## ZnGaSnSb$_3$ (space group Cm, monoclinic)
r2SCAN+rVV10 results
G: 29 GPa
Young's modulus: 74 GPa

## TlCu$_2$S$_2$ (space group I4/mmm, tetragonal)
r²SCAN results
G: 19 GPa
Young's modulus: 51 GPa